We ran r²SCAN-L on AgIrTi4 (P4/mmm, #123) and found that its heat of formation is -0.4 eV per atom. We ran MS0 on BaMg2O3 (Immm) and found that its heat of formation is -2.8 eV per atom. When Ga2Al5P4Sb3 (R3m) is calculated with r²SCAN+SOC (remark: doubtful: it includes the strain energy of another functional's geometry), the heat of formation is -0.4 eV per atom. When Hf3Sb2 (R-3m, #166) is calculated with DFT-PBEsol, the heat of formation is -0.4 eV per atom. We ran rVV10 on Ag3Li (Pm-3m, #221) and found that its heat of formation is -0.1 eV per atom. When Be2CdSTe2 (C222, #21) is calculated with PET-OMAD-S (machine-learned potential), the heat of formation is -0.2 eV per atom. When magnesium orthosilicate (P-3m1, #164) is calculated with r²SCAN+D3(BJ)-ATM (remark: doubtful: it includes the strain energy of another functional's geometry), the heat of formation is -3.0 eV per atom. Experiment gives Mg2SiO4 (forsterite, Pnma) a formation enthalpy of -2176.9 kJ/mol (298 K). When K5ORbTe2 (I4mm, #107) is calculated with DFT-r2SCAN, the heat of formation is -1.2 eV per atom. We ran BEEF-vdW on B2Hf2W (P4/mbm, #127) and found that its heat of formation is -0.6 eV per atom. When Al2GaN4Sc (Cmmm, #65) is calculated with DFT-r2SCAN, the heat of formation is -1.2 eV per atom. We ran DFT-HSE06 on CdMgPbSnTe4 (P2/m, #10) and found that its heat of formation is -0.5 eV per atom. We ran DFT-r2SCAN on AlGa4InNP5 (Cm, #8) and found that its heat of formation is -0.5 eV per atom.